At the r2SCAN ΔSCF on r2SCAN+rVV10 geometries level, a B atom (in BF2; bonded to 2 F, and to Ge of the surface) of reacted BF3 (split into BF2 (on Ge) and F (on Si)) on p(2×2) asymmetric-dimer phase of clean Si0.5Ge0.5(100) (areal coverage of 0.82 per square nanometer) (remark: not checked against measurements; one random arrangement of the alloy; other products may be lower) shows an initial-state component of the B 1s binding energy shift with respect to B coordinated by 3 F atoms in gaseous BF3 of -1.04 eV.